Sc4AsTeSe3 [P-1], P-1 order with 44% unlike pairs by DFT-HSE06 (remark: doubtful: it includes the strain energy of another functional's geometry) => ΔHf -1.7 eV atom⁻¹
Fr2KInCl6 [Fm-3m] by DFT-PBEsol => shear modulus (VRH average) 8.08 GPa, E_VRH 21.22 GPa, elastic modulus C11 42.02 GPa, elastic modulus C12 7.45 GPa, elastic modulus C44 4.58 GPa